Computed values

Co in P6$_{3}$/mmc, decohesion at a (0001) layer of interstitial hydrogen atoms, Γ_H = 19.12 nm⁻² (1 per primitive 2D cell), cell charge q = 0, cleaved between atomic planes spaced by 1.98 Å
functional: PBEsol
remark: not checked against measurements
ideal work of separation to form two relaxed surfaces: 3.39 J m-2

Mg1 O1 in Fm$\bar{3}$m, cleavage fracture on (211) planes, both surfaces Mg–O terminated, initial interplanar distance 0.86 Å at the cleavage plane
functional: r2SCAN
remark: not checked against measurements
work of cleavage into two relaxed (1×1) surfaces: 6.28 J m-2
rigid W$_{sep}$ (both faces together, unrelaxed): 8.76 J m-2
theoretical cohesive strength for rigid-block separation: 49.3 GPa
opening displacement at peak traction: 0.71 angstrom
rigid separation energy per cut bond: 1.47 eV